| Formula | Symmetry | Case | Theory | Remark | Result |
|---|---|---|---|---|---|
| Au2O3 (gold(III) oxide) | Fdd2 | (010)-oriented surface, 6.4 Å thick film | DFT (PBEsol) | - | E_surf 1.26 J/m² |
| Al2AsSb | P-4m2 | neutral Al vacancy (V_Al) (next to 4 As), 32-site supercell | DFT (PBE) | doubtful | cell spin magnetic moment 0.200 μB; maximum spin magnetic moment on a single atom 0.018 μB |
| HfSiO4 | I-4m2 | neutral Si-on-Hf antisite, under +1% of biaxial strain in the (001) plane (on the ordered crystal's own axes), 24-atom cell | DFT (PBE) | - | mean outward displacement of first-shell atoms from the defect site -0.266 Å; maximum host-atom displacement Δr_max 0.266 Å |
| Ca2TiSnO6 (calcium titanium tin oxide) | P4/mmm | - | vdW-DF-C09 | doubtful | mh* (harmonic average over directions) 1.141 m0 |
| InGaTe2 (indium gallium telluride) | P6_3mc | 2D form, 2 layers thick | PBE+D3(BJ) | doubtful | electron affinity (EA) 4.06 eV |
| GaTe (gallium telluride) | - | 2D form | DFT (PBE) | - | E_vac − E_VBM 5.08 eV |
| In2Si2O7 | C2/m | (110) surface, 15.7 Å film | DFT (PBEsol) | - | E_vac − E_VBM 7.16 eV |
| GeSiCSn | R3m | - | DFT (PBE) | - | atomic volume 19.1 Å³ per atom |
| NiAl3 (nickel trialuminide) | Cmmm | neutral Al vacancy (V_Al) (next to 10 Al and 2 Ni), 32-atom host supercell, Ni-rich regime | DFT (PBE) | doubtful | formation energy E_f 0.23 eV |
| Sr3Hf2TaO9 (strontium hafnium tantalum oxide) | P4/mmm | Cl substitutional on O (Cl_O) (site 2 of 4), site fraction 1/18 | r2SCAN meta-GGA | doubtful: the average over energy may be far from the value at the Fermi level itself, and can even change the other way | density of electronic states g(E) within roughly 0.4 eV on either side of the Fermi level 0.150 states/eV per atom |
| Hf3W3C5N | P31m | - | DFT-LDA | - | mass density 14.59 g/cm^3; mean NN distance 2.201 Å; unit cell dimension a 5.172 Å; cell length c 5.703 Å; N–neighbour distance averaged over the 6 closest atoms 2.238 Å; C–neighbour distance averaged over the 6 closest atoms 2.239 Å |
| K2PtBr4 (potassium tetrabromoplatinate(II)) | P4/mmm | neutral Pt antisite on the Br site (Pt_Br), 28-atom supercell, +2.4% in-plane biaxial strain, (001)-oriented in the ordered crystal's frame | DFT (PBE) | - | computed largest Eg near the Fermi energy 0.948 eV; computed E_LUMO − E_HOMO 0.121 eV |
| In2Ga3AlN6 (indium gallium aluminum nitride) | Cm | - | DFT (PBEsol) | - | unit cell dimension a 12.14 Å; lattice parameter b 3.271 Å; cell length c 7.796 Å |
| GeBiSbTe4 | - | 2D form | HSEsol | doubtful | E_vac − E_VBM 4.76 eV |
| HfZrCN | P4/mmm | (110) surface, 6.9 Å film | DFT (PBEsol) | - | density of electronic states g(E) within roughly 0.2 eV on either side of the Fermi level 0.254 states/eV per atom |
| AlVC2 (aluminum vanadium carbide) | P6_3mc | neutral Al vacancy (Vac_Al), 32-site supercell | DFT (PBEsol) | - | mean outward displacement of first-shell atoms from the defect site 0.097 Å; maximum host-atom displacement Δr_max 0.120 Å |